Computed values

Within MACE-MPA-0+D3(BJ) (machine-learned potential), ordered Sn<sub>0.5</sub>Si<sub>0.5</sub>O<sub>2</sub> (Cc, no. 9) is found to have a largest normal-mode wavenumber at the simulation cell's Brillouin-zone center of 1030 cm⁻¹.

Within SevenNet-l3i5 (machine-learned potential), Hf<sub>3</sub>ZrMn<sub>4</sub>Rh<sub>4</sub>Ge<sub>4</sub> (P-43m, no. 215) is found to have a largest normal-mode wavenumber at the simulation cell's Brillouin-zone center of 232.5 cm⁻¹ and a ΔE<sub>mix</sub> vs. F-43m ZrMnRhGe and F-43m HfMnRhGe of -0.974 meV per atom.

Within PET-MAD-S 1.6 (machine-learned potential), CsRb<sub>3</sub>Tl<sub>2</sub>Cl<sub>10</sub> (Pmm2, no. 25) is found to have a largest normal-mode wavenumber at the simulation cell's Brillouin-zone center of 305.9 cm⁻¹.

Within PET-MAD-S 1.6 (machine-learned potential), CuAu<sub>3</sub>InSb (R3m, no. 160) is found to have a largest normal-mode wavenumber at the simulation cell's Brillouin-zone center of 218.3 cm⁻¹.

Within MACE-MPA-0 (machine-learned potential), Sr<sub>5</sub>TaSb<sub>3</sub>O<sub>15</sub> (P3m1, no. 156) is found to have a largest normal-mode wavenumber at the simulation cell's Brillouin-zone center of 788.9 cm⁻¹.

Within SevenNet-0 (machine-learned potential), Sc<sub>2</sub>TaNbO<sub>8</sub> (I-4, no. 82) is found to have a largest normal-mode wavenumber at the simulation cell's Brillouin-zone center of 767.7 cm⁻¹.

Al5AsTeSe3 (Imm2) was studied in PET-OMAD-S (machine-learned potential), where its largest normal-mode wavenumber at the simulation cell's Brillouin-zone center equals 273.0 cm⁻¹.

Within PET-OMat-S (machine-learned potential), NbVW<sub>2</sub>O<sub>10</sub> (C2, no. 5) is found to have a largest normal-mode wavenumber at the simulation cell's Brillouin-zone center of 951.9 cm⁻¹.

Within PBEsol, BaMg2PNO8 (P3) is found to have a largest normal-mode wavenumber at the simulation cell's Brillouin-zone center of 1173 cm⁻¹.

Within PET-MAD-S 1.6 (machine-learned potential), SrBiCuS<sub>2</sub>Te (Cmcm, no. 63) is found to have a largest normal-mode wavenumber at the simulation cell's Brillouin-zone center of 259.9 cm⁻¹.

Within PET-MAD-S 1.6 (machine-learned potential), ordered Si<sub>0.375</sub>Ge<sub>0.625</sub> (Amm2, no. 38) is found to have a largest normal-mode wavenumber at the simulation cell's Brillouin-zone center of 418.6 cm⁻¹ and a ΔH<sub>mix</sub> from the I4/mmm end members Si and Ge of 9.773 meV per atom.

CdPb4TeSSe3 (Pm, no. 6) was studied in PET-OMat-S (machine-learned potential), where its largest normal-mode wavenumber at the simulation cell's Brillouin-zone center equals 198.4 cm⁻¹ and its ΔE<sub>mix</sub> vs. R3m Pb<sub>4</sub>CdS<sub>2</sub>Se<sub>3</sub> and R3m Pb<sub>4</sub>CdTe<sub>2</sub>Se<sub>3</sub> equals 6.045 meV per atom.

Within rigid-ion Morse (force field), Zr<sub>2</sub>TiSiO<sub>8</sub> (Pm, no. 6) (remark: doubtful: it relaxed to a cell whose proportions differ from the given one's by over 8%) is found to have a largest normal-mode wavenumber at the simulation cell's Brillouin-zone center of 955.7 cm⁻¹.

SrAlInGe<sub>2</sub>O<sub>8</sub> (P3, no. 143) was studied in MACE-MPA-0 (machine-learned potential), where its largest normal-mode wavenumber at the simulation cell's Brillouin-zone center equals 972.8 cm⁻¹.

Within MACE-MPA-0 (machine-learned potential), PtRh<sub>3</sub>Al<sub>4</sub> (Im-3m, no. 229) is found to have a largest normal-mode wavenumber at the simulation cell's Brillouin-zone center of 300.6 cm⁻¹.

Within HISS, TaNbAs2 (Pc) is found to have a largest normal-mode wavenumber at the simulation cell's Brillouin-zone center of 303.5 cm⁻¹.

Within EAM (force field), Ti<sub>4</sub>Ni<sub>3</sub>Ag<sub>5</sub>Al<sub>4</sub> (P-43m, no. 215) is found to have a largest normal-mode wavenumber at the simulation cell's Brillouin-zone center of 263.1 cm⁻¹ and a ΔE<sub>mix</sub> vs. Fm-3m TiAg<sub>2</sub>Al and Fm-3m TiNi<sub>2</sub>Al of 50.27 meV per atom.

Sc<sub>3</sub>GaAl<sub>2</sub>P<sub>6</sub> (C222, no. 21) was studied in PET-OMAD-S (machine-learned potential), where its largest normal-mode wavenumber at the simulation cell's Brillouin-zone center equals 487.2 cm⁻¹.

Within HSE06, Nb<sub>6</sub>IrAu (Pm-3, no. 200) is found to have a largest normal-mode wavenumber at the simulation cell's Brillouin-zone center of 288.2 cm⁻¹, a VRH Poisson's ratio of 0.305, a longitudinal sound velocity v<sub>l</sub> (polycrystalline) of 5.563 km/s, a transverse elastic wave velocity in the polycrystal of 2.945 km/s and a Debye temperature Θ<sub>D</sub> from the average sound velocity of 379.9 K.

Within SevenNet-l3i5 (machine-learned potential), Cu<sub>4</sub>Bi<sub>4</sub>Hf<sub>2</sub>O<sub>8</sub>Se<sub>3</sub>S (Amm2, no. 38) is found to have a largest normal-mode wavenumber at the simulation cell's Brillouin-zone center of 594.6 cm⁻¹.

Within MACE-MPA-0+D3(BJ) (machine-learned potential), KRb3Cu2Au2Cl4Br8 (P-4m2, No. 115) is found to have a largest normal-mode wavenumber at the simulation cell's Brillouin-zone center of 365.6 cm⁻¹.

Within SevenNet-0 (machine-learned potential), Ba<sub>3</sub>SrCa<sub>2</sub>Tc<sub>2</sub>O<sub>12</sub> (P-4, no. 81) is found to have a largest normal-mode wavenumber at the simulation cell's Brillouin-zone center of 740.0 cm⁻¹ and a ΔE<sub>mix</sub> vs. I4/m Ba<sub>2</sub>CaTcO<sub>6</sub> and I4/m Sr<sub>2</sub>CaTcO<sub>6</sub> of 6.841 meV per atom.

Within PBEsol, CmCdO2 (P4/mmm) is found to have a largest normal-mode wavenumber at the simulation cell's Brillouin-zone center of 264.0 cm⁻¹ and a maximum spin magnetic moment on a single atom of 6.228 μB.

Within PET-MAD-S 1.6 (machine-learned potential), SnPb<sub>2</sub>Mg<sub>2</sub>Se<sub>2</sub>Te<sub>3</sub> (Imm2, no. 44) is found to have a largest normal-mode wavenumber at the simulation cell's Brillouin-zone center of 226.6 cm⁻¹.

Within PBEsol, Ca2SiTe2Se2 (Cmmm) is found to have a largest normal-mode wavenumber at the simulation cell's Brillouin-zone center of 322.9 cm⁻¹.

SnSi3O8 (P3) was studied in SevenNet-0 (machine-learned potential), where its largest normal-mode wavenumber at the simulation cell's Brillouin-zone center equals 1177 cm⁻¹.

CaSnSeS (I-4m2) was studied in PET-MAD-S 1.6+D3(BJ) (machine-learned potential), where its largest normal-mode wavenumber at the simulation cell's Brillouin-zone center equals 230.9 cm⁻¹ and its ΔE<sub>mix</sub> vs. P4/mmm CaSnS<sub>2</sub> and P4/mmm CaSnSe<sub>2</sub> equals 6.899 meV per atom.

Within SevenNet-0 (machine-learned potential), Mo<sub>3</sub>Ga<sub>4</sub> (Immm, no. 71) is found to have a largest normal-mode wavenumber at the simulation cell's Brillouin-zone center of 200.7 cm⁻¹.

Na<sub>2</sub>ZnCuF<sub>6</sub> (Amm2, no. 38) was studied in SevenNet-0 (machine-learned potential), where its largest normal-mode wavenumber at the simulation cell's Brillouin-zone center equals 415.8 cm⁻¹.

Within PBEsol, Ta<sub>6</sub>RhNi (Pm-3, no. 200) is found to have a largest normal-mode wavenumber at the simulation cell's Brillouin-zone center of 273.7 cm⁻¹, a VRH Poisson's ratio of 0.299, a longitudinal sound velocity v<sub>l</sub> (polycrystalline) of 4.846 km/s, a transverse elastic wave velocity in the polycrystal of 2.594 km/s and a Debye temperature Θ<sub>D</sub> from the average sound velocity of 340.0 K.

Within SevenNet-0 (machine-learned potential), RuCs2F2I3Br (Fmm2, no. 42) (remark: doubtful: it relaxed to a cell whose proportions differ from the given one's by over 8%) is found to have a largest normal-mode wavenumber at the simulation cell's Brillouin-zone center of 512.0 cm⁻¹ and a ΔE<sub>mix</sub> vs. I4/mmm Cs<sub>2</sub>RuF<sub>2</sub>Br<sub>4</sub> and I4/mmm Cs<sub>2</sub>RuF<sub>2</sub>I<sub>4</sub> of -2.041 meV per atom.

K5NaP2 (P3m1) was studied in SevenNet-0 (machine-learned potential), where its largest normal-mode wavenumber at the simulation cell's Brillouin-zone center equals 170.5 cm⁻¹.